Computed values

According to r²SCAN+SOC, the La2Zr3Zn2 (11-20) surface [#160] (5.1 Å thick film) has a work function φ of 3.1 eV. According to HSE06, the YZrAs (100) surface [#139] (6.1 Å thick film) has a work function φ of 3.2 eV. At the r²SCAN+SOC level, the (110) surface of YNb2Ru3 [P4/mmm] (8.9 Å film) shows a work function φ of 4.0 eV. At the r²SCAN level, the VW8 (100) surface [#139] (14.1 Å thick film) shows a work function φ of 4.2 eV.